{"compound": "trigonal TlSrRbCl6", "space_group": "P312", "method": "r²SCAN+D4", "mean electronic dielectric constant ε_∞": 2.648, "zero-frequency electronic refractive index (directional average)": 1.627, "birefringence (n_e − n_o)": -0.068}
{"compound": "In4AlSb5", "space_group": "R3m", "method": "PBEsol", "Voigt–Reuss–Hill shear modulus [GPa]": 21.78, "VRH Young's modulus [GPa]": 56.16, "elastic modulus C11 [GPa]": 77.22, "elastic modulus C12 [GPa]": 30.26, "elastic modulus C13 [GPa]": 25.44, "elastic modulus C33 [GPa]": 82.80}
{"compound": "trigonal Sc2N", "space_group": "P-3m1", "system": "cell parameters taken from Sc2O", "method": "vdW-DF-cx", "density of states N(E) averaged over approximately E_F ± 0.2 eV [states/eV per atom]": 0.926, "Fermi velocity averaged over the Fermi surface [10⁵ m/s]": 2.432}
{"compound": "tetragonal PbSr2BaSb2O", "space_group": "I4mm", "method": "HSE06", "maximum zone-centre vibrational frequency of the computational cell [cm⁻¹]": 269.0}
{"compound": "trigonal ScNaS2", "space_group": "P-3m1", "method": "PET-OMat-S (machine-learned potential)", "atomic volume [Å^3/atom]": 20.7}
{"compound": "orthorhombic ordered In0.5Al0.5P0.5Sb0.5", "space_group": "Pmm2", "system": "cell parameters taken from InGaPSb", "method": "evGW@r²SCAN", "computed band gap E_g [eV]": 1.09}
{"compound": "rhombohedral In2Au3Sc2", "space_group": "R-3m", "method": "PBEsol", "formation energy [eV atom⁻¹]": -0.56}
{"compound": "tetragonal Zn3S2Te", "space_group": "I-4m2", "system": "-1.5% strain applied along the [001] axis", "method": "r²SCAN", "mean transverse strain ε_trans [%]": 0.528}
{"compound": "rhombohedral ordered In0.2Ga0.8N", "space_group": "R3m", "method": "HSE06", "atomic volume [Å^3/atom]": 12.2}
{"compound": "trigonal Sn3S5Te", "space_group": "P3m1", "method": "r²SCAN+rVV10", "minimum optical phonon frequency ω_min at the Γ point (imaginary modes negative) [cm⁻¹]": 18.18}
{"compound": "CuO", "space_group": "P42/mmc", "system": "+3% biaxial strain in the (100) plane", "method": "HSE06", "minimum optical phonon frequency ω_min at the Γ point (imaginary modes negative) [cm⁻¹]": 162.4}
{"compound": "orthorhombic Al2BaO4", "space_group": "Ama2", "method": "r²SCAN+D4", "mean electronic dielectric constant ε_∞": 2.876, "zero-frequency electronic refractive index (directional average)": 1.696, "experiment": "Al2BaO4 (P63): refractive index = 1.683 (at 589 nm)"}
{"compound": "MgGeSb2O8", "space_group": "C2/m", "method": "PBEsol", "atomic volume [Å^3/atom]": 12.5}
{"compound": "orthorhombic Al2BaSe4", "space_group": "Ama2", "method": "MACE-MPA-0 (machine-learned potential)", "minimum optical phonon frequency ω_min at the Γ point (imaginary modes negative) [cm⁻¹]": -39.05}
{"compound": "orthorhombic PdV2Si2", "space_group": "Immm", "method": "HSE03", "computed band gap E_g [eV]": 0.00}
{"compound": "monoclinic SnCdCu2STe3", "space_group": "Cm", "system": "under an applied pressure of 0.5 GPa", "method": "MACE-MPA-0 (machine-learned potential)", "atomic volume [Å^3/atom]": 28.3}
{"compound": "trigonal Sn2Zr6O", "space_group": "P-3m1", "method": "r²SCAN+rVV10", "computed band gap E_g [eV]": 0.00}
{"compound": "monoclinic InPd2F8", "space_group": "C2/m", "method": "r²SCAN", "atomic volume [Å^3/atom]": 13.7}
{"compound": "cubic InCoMn2", "space_group": "F-43m", "method": "AM05", "remark": "not the ground state", "formation energy [eV atom⁻¹]": 0.25}
{"compound": "tetragonal RhZrHf2", "space_group": "P4/mmm", "system": "-0.8% strain applied along the [110] axis", "method": "r²SCAN", "a-axis length [Å]": 3.272, "c-axis length [Å]": 7.370, "volumetric mass density [g/cm^3]": 11.60, "average nearest-neighbor distance [Å]": 2.878, "minimum distance from Zr to its nearest neighbors [Å]": 3.103, "maximum first-shell Zr–neighbour separation r_max [Å]": 3.685}
{"compound": "cubic Sn2Ag", "space_group": "Fm-3m", "system": "+1.6% (111) biaxial strain", "method": "HSEsol", "minimum optical phonon frequency ω_min at the Γ point (imaginary modes negative) [cm⁻¹]": 87.68}
{"compound": "rhombohedral ordered Mg0.8Zn0.2S", "space_group": "R3m", "method": "PBEsol0", "computed band gap E_g [eV]": 4.44}
{"compound": "orthorhombic AcBr2I", "space_group": "Cmcm", "system": "+2% strain applied along the [010] axis", "method": "r²SCAN", "a-axis length [Å]": 4.714, "unit-cell parameter b [Å]": 12.57, "c-axis length [Å]": 9.531, "volumetric mass density [g/cm^3]": 6.043, "average nearest-neighbor distance [Å]": 3.238, "minimum distance from Br to its nearest neighbors [Å]": 3.184}
{"compound": "tetragonal W3Al2V", "space_group": "P4/mmm", "method": "HSE06", "atomic volume [Å^3/atom]": 14.8}
{"compound": "rhombohedral ordered In0.125Ga0.5Al0.375As", "space_group": "R3m", "method": "r²SCAN", "reciprocal of the direction-averaged inverse hole effective mass [m0]": 0.235}
{"compound": "trigonal InSbCl6", "space_group": "P312", "method": "vdW-DF-cx", "elastic modulus C13 [GPa]": 2.41, "elastic modulus C33 [GPa]": 13.84, "elastic modulus C44 [GPa]": 2.96, "Hill-averaged Poisson ratio": 0.298}
{"compound": "rhombohedral ordered Cd0.6Zn0.4Se0.4Te0.6", "space_group": "R3m", "system": "+1.5% (0001) biaxial strain", "method": "PBEsol", "atomic volume [Å^3/atom]": 29.7}
{"compound": "WC-type MoP", "system": "+1.5% (11-20) biaxial strain", "method": "PBEsol", "minimum optical phonon frequency ω_min at the Γ point (imaginary modes negative) [cm⁻¹]": 394.0}
{"compound": "Fe8Co2AlSn", "space_group": "I4/mmm", "method": "r²SCAN", "minimum optical phonon frequency ω_min at the Γ point (imaginary modes negative) [cm⁻¹]": 90.64}
{"compound": "ZrSe2", "space_group": "Pnma", "method": "r²SCAN", "minimum optical phonon frequency ω_min at the Γ point (imaginary modes negative) [cm⁻¹]": 39.75}
{"compound": "tetragonal Co8Lu3Yb", "space_group": "P-4m2", "method": "HSE06", "remark": "doubtful: it includes the strain energy of another functional's geometry", "mixing energy relative to YbCo2 and LuCo2 in the Fd-3m structure [meV/atom]": -7.257}
{"compound": "orthorhombic Ag3LiBa4P4", "space_group": "Imm2", "method": "PBEsol", "Voigt–Reuss–Hill shear modulus [GPa]": 35.25, "VRH Young's modulus [GPa]": 87.06, "maximum zone-centre vibrational frequency of the computational cell [cm⁻¹]": 382.7, "mixing energy relative to BaAgP and BaLiP in the P63/mmc structure [meV/atom]": -0.102, "Hill-averaged Poisson ratio": 0.235, "longitudinal wave velocity of the polycrystalline aggregate [km s⁻¹]": 4.271}